{"formula": "Br4HgNa2", "sg": "Cmmm, orthorhombic", "case": "neutral mercury-site vacancy, 28-atom cell", "xc": "r²SCAN", "average outward displacement of the defect's nearest neighbors [angstrom]": 0.233, "largest host-atom relaxation distance [angstrom]": 0.545}
{"formula": "Pd2SbSn4", "sg": "R-3m, rhombohedral", "case": "neutral antimony-on-palladium antisite defect, 28-atom cell", "xc": "r²SCAN", "average outward displacement of the defect's nearest neighbors [angstrom]": 0.211, "largest host-atom relaxation distance [angstrom]": 0.386}
{"formula": "CoNi3", "sg": "P-6m2, hexagonal", "case": "neutral nickel-on-cobalt antisite defect, 36-atom cell", "xc": "r²SCAN", "average outward displacement of the defect's nearest neighbors [angstrom]": 0.001, "largest host-atom relaxation distance [angstrom]": 0.003}
{"formula": "BiIn2Sb", "sg": "I-42d, tetragonal", "case": "neutral indium-on-bismuth antisite defect, 32-atom cell", "xc": "r²SCAN", "average outward displacement of the defect's nearest neighbors [angstrom]": -0.047, "largest host-atom relaxation distance [angstrom]": 0.075}
{"formula": "Mg15Sb", "sg": "P-6m2", "case": "neutral Sb-on-Mg antisite (site 2 of 5), 48-atom cell", "xc": "r²SCAN", "average outward displacement of the defect's nearest neighbors [angstrom]": 0.019, "largest host-atom relaxation distance [angstrom]": 0.051}
{"formula": "C5MoSi2Ti2", "sg": "R3m, rhombohedral", "case": "neutral carbon-site vacancy (next to 1 Mo and 3 Si), 40-atom cell", "xc": "r²SCAN", "average outward displacement of the defect's nearest neighbors [angstrom]": -0.136, "largest host-atom relaxation distance [angstrom]": 0.423}
{"formula": "Ga2Al3N2P3", "sg": "P1", "case": "neutral P vacancy (site 1 of 3), 30-atom cell", "xc": "r²SCAN", "average outward displacement of the defect's nearest neighbors [angstrom]": -0.161, "largest host-atom relaxation distance [angstrom]": 0.369}
{"formula": "FeNb4P", "sg": "P4/mcc, tetragonal", "case": "neutral phosphorus-on-iron antisite defect, 24-atom cell", "xc": "r²SCAN", "average outward displacement of the defect's nearest neighbors [angstrom]": 0.021, "largest host-atom relaxation distance [angstrom]": 0.034}
{"formula": "Ru5Pt3", "sg": "Cmm2", "case": "neutral Pt vacancy (site 2 of 2), 32-atom cell", "xc": "r²SCAN", "average outward displacement of the defect's nearest neighbors [angstrom]": -0.058, "largest host-atom relaxation distance [angstrom]": 0.106}
{"formula": "AlPd2Y", "sg": "P63/mmc, hexagonal", "case": "neutral yttrium-on-aluminum antisite defect, 32-atom cell", "xc": "r²SCAN", "average outward displacement of the defect's nearest neighbors [angstrom]": 0.120, "largest host-atom relaxation distance [angstrom]": 0.121}
{"formula": "Ga8P7As", "sg": "P1", "case": "neutral As-on-P antisite (site 4 of 7), 32-atom cell", "xc": "r²SCAN", "average outward displacement of the defect's nearest neighbors [angstrom]": 0.060, "largest host-atom relaxation distance [angstrom]": 0.066}
{"formula": "Al4Ga3P7", "sg": "R3, rhombohedral", "case": "neutral phosphorus-on-aluminum antisite defect (site 2 of 2), 28-atom cell", "xc": "r²SCAN", "average outward displacement of the defect's nearest neighbors [angstrom]": 0.053, "largest host-atom relaxation distance [angstrom]": 0.057}
{"formula": "CoCuLa2O6", "sg": "R-3, rhombohedral", "case": "neutral lanthanum-on-cobalt antisite defect, 40-atom cell", "xc": "GGA-PBEsol", "average outward displacement of the defect's nearest neighbors [angstrom]": 0.303, "largest host-atom relaxation distance [angstrom]": 0.345}
{"formula": "CaNi5", "sg": "P6/mmm, hexagonal", "case": "neutral calcium-site vacancy, 36-atom cell", "xc": "r²SCAN", "average outward displacement of the defect's nearest neighbors [angstrom]": -0.086, "largest host-atom relaxation distance [angstrom]": 0.344}
{"formula": "PtTe2Ti6", "sg": "P-62m, hexagonal", "case": "neutral tellurium-site vacancy, 27-atom cell", "xc": "r²SCAN", "average outward displacement of the defect's nearest neighbors [angstrom]": -0.019, "largest host-atom relaxation distance [angstrom]": 0.166}
{"formula": "BaCu3S3", "sg": "Pm-3n, cubic", "case": "neutral copper-on-sulfur antisite defect, 28-atom cell", "xc": "r²SCAN", "average outward displacement of the defect's nearest neighbors [angstrom]": 0.075, "largest host-atom relaxation distance [angstrom]": 0.122}